Computed values

a-InGaZnO$_{4}$ (cooling rate 3 K/ps), Ga atom (bonded to 4 O; 3.47 Å from the defect) at interstitial H (charge -1; as H on metal; nearest metals Zn at 1.7 Å, Zn at 1.9 Å, In at 2.2 Å, Ga at 2.7 Å and Ga at 3.1 Å) by LAK on r2SCAN geometries (remark: such values missed their lab check; a learned potential made the glass; usually not the lowest form at this charge; includes a lasting rearrangement of the glass; the sign means little, as η is near 1) → ⁷¹Ga C_Q -17.0 MHz